First-principles data

Task: estimate the PET-OMAD-S (machine-learned potential) result for As substituting for Nb in A15 Nb3Sn in Pm-3n (1 in 24).
Answer: substitutional energy 0.28 eV

Q: What does PBEsol give for cubic cadmium(II) sulfide in F-43m, no. 216 (remark: doubtful)?
A: The static dielectric constant κ is 10.0.
As measured, CdS (P63mc) has a static permittivity of 9.53 (single crystal, SAW substrate).

Q: What does optB88-vdW give for a substitutional Zr impurity at the Ta site (Zr_Ta) in L12 TaRh3 in Pm-3m, no. 221 (substitution level 1/8)?
A: The electronic DOS in a window of about ±0.4 eV centered on the Fermi energy is 0.662 states/eV per atom.

Task: estimate the HSE06 result for FePdSb4 in P21/c, no. 14.
Answer: computed E_gap 0.00 eV

Task: estimate the vdW-DF-C09 result for N substituting for S in PtS in P42/mmc (under +1.5% of biaxial strain in the (001) plane, 1 in 16) (remark: doubtful: it includes the strain energy of another functional's geometry).
Answer: substitutional energy 2.71 eV

Task: estimate the HSE06 result for a substitutional Ru impurity at the Ni site (Ru_Ni) in trirutile nickel tantalate (substitution level 1/4) (remark: doubtful).
Answer: computed maximum bandgap in the neighbourhood of the Fermi energy 2.173 eV

Q: What does r2SCAN+SOC give for Hf4PdGa in P4/mcc?
A: The electronic DOS in a window of about ±0.4 eV centered on the Fermi energy is 0.964 states/eV per atom.

Task: estimate the PBEsol result for W2Si in P-31m, no. 162.
Answer: ΔH_f 0.56 eV/atom

Q: What does PBEsol give for the (010) surface plane of RaS2 in C2/c, no. 15 (4.8 Å slab)?
A: The CBM depth below vacuum is 3.21 eV.

Q: What does r2SCAN give for a substitutional Tl impurity at the In site (Tl_In) (site 2 of 2) in Zr3In in P63/mmc, no. 194 (substitution level 1/8)?
A: The substitutional energy is 0.58 eV.

Q: What does PET-OMat-S (machine-learned potential) give for a substitutional Sc impurity at the Ge site (Sc_Ge) in germanium(IV) selenide in I-42d, no. 122 (substitution level 1/10)?
A: The substitutional energy is -2.13 eV.

Q: What does r2SCAN give for Sn substituting for P (site 1 of 2) in alpha-P3N5 in C2/c (1 in 12)?
A: The unit cell dimension a is 8.238 angstrom, the cell parameter along the b axis is 5.892 angstrom, the c-axis lattice parameter is 9.358 angstrom, the mean dopant–neighbour distance over the 4 closest atoms is 1.958 angstrom and the relative change in volume per atom is 3.993 %.

Task: estimate the HSE06 result for Mn3Rh2Se8 in C2/m, no. 12 (remark: not the ground state).
Answer: magnetic moment 0.85 μ_B/atom

Q: What does PBEsol give for the (100) surface plane of VMn2Al5 in I4/mmm, no. 139 (9.5 Å slab)?
A: The surface energy per unit area is 1.98 J m-2.

Q: What does HSE06 give for the (100) surface plane of yttrium orthotantalate in Pmn21, no. 31 (10.6 Å slab) (remark: doubtful: the cells may differ in a second way, such as a distortion that only some of them made, so their differences needn't come from the stated change)?
A: The computed E_gap is 4.44 eV.
In experiments on bulk YTaO4 (phase not stated), the optical gap is 5.0 eV (luminescence excitation spectrum).

Task: estimate the HSE06 result for Sr2HgAsSb in Cmc21.
Answer: computed E_gap 0.43 eV

Q: What does PBEsol give for the (110) surface plane of AuSn in P4/mmm, no. 123 (9.7 Å slab)?
A: The vacuum work function is 4.40 eV.

Q: What does HSE06 give for a neutral interstitial Cu atom (Cu_i) in LaZnF5 in C2/c, no. 15 (supercell of 28 atoms)?
A: The computed maximum bandgap in the neighbourhood of the Fermi energy is 1.752 eV, the computed energy gap between occupied and unoccupied states is 1.652 eV, the total spin moment per cell is 1 μB and the maximum spin magnetic moment on a single atom is 0.218 μB.

Task: estimate the r2SCAN result for GaAl4PAs4 in Cm, no. 8.
Answer: computed maximum bandgap in the neighbourhood of the Fermi energy 1.800 eV and computed energy gap between occupied and unoccupied states 1.800 eV

Task: estimate the PBEsol result for a neutral Cd vacancy (site 3 of 4) in MgCd2ZnO4 in P3m1 (48-atom cell) (remark: doubtful: the moment doesn't fit the electron count, so bands are partly filled on this k-mesh).
Answer: computed maximum bandgap in the neighbourhood of the Fermi energy 0.300 eV and computed energy gap between occupied and unoccupied states 0.000 eV

Q: What does PBEsol give for the (010) surface plane of CuSnBiTe3 in P21/m, no. 11 (8.5 Å slab)?
A: The E_vac − E_VBM is 4.72 eV.

Q: What does WC give for Nb8Ru in I4/mmm (remark: doubtful: it includes the strain energy of another functional's geometry)?
A: The ΔH_f is -0.12 eV/atom.

Q: What does PBEsol give for T′-lanthanum copper oxide?
A: The electronic DOS in a window of about ±0.4 eV centered on the Fermi energy is 0.266 states/eV per atom.

Task: estimate the SCAN+rVV10 result for a substitutional Pt impurity at the Fe site (Pt_Fe) in jacobsite (manganous ferrite) (substitution level 1/8) (remark: doubtful: it includes the strain energy of another functional's geometry).
Answer: substitutional energy 2.30 eV

Q: What does rev-vdW-DF2 give for the (10-10) surface plane of V2GaC MAX phase (10.0 Å slab)?
A: The electronic DOS in a window of about ±0.2 eV centered on the Fermi energy is 0.818 states/eV per atom.

Q: What does r2SCAN+D3(BJ) give for Sn substituting for Bi (site 2 of 4) in alpha-BiI in C2/m (6.25% Sn)?
A: The computed energy gap between occupied and unoccupied states is 0.198 eV.

Task: estimate the HSE06 result for RuRh2Pt in I4/mmm, no. 139 (remark: doubtful: it includes the strain energy of another functional's geometry).
Answer: ΔH_f 0.01 eV/atom

Task: estimate the r2SCAN result for WCr8 in I4/mmm, no. 139.
Answer: average volume per atom 11.8 Å^3/atom

Q: What does PBEsol give for Hg3S2Te in Cc, no. 9?
A: The lowest zone-center optical phonon frequency (negative if imaginary) is 22.04 cm-1.

Task: estimate the PBEsol result for a substitutional Lu impurity at the Y site (Lu_Y) in Mg3Y2Cu in R-3m, no. 166 (substitution level 1/8).
Answer: substitutional energy 0.14 eV

Task: estimate the r2SCAN+rVV10+SOC result for the (11-20) surface plane of Ti2WMoC4 in R3m, no. 160 (6.1 Å slab).
Answer: vacuum work function 4.17 eV

Task: estimate the PBEsol result for a slab cut parallel to the (10-10) plane of Nb2Co3Sn (thickness t ≈ 9 Å (ordered-cell indices), Pt substitution at the outermost Co sites).
Answer: electronic DOS in a window of about ±0.2 eV centered on the Fermi energy 1.300 states/eV per atom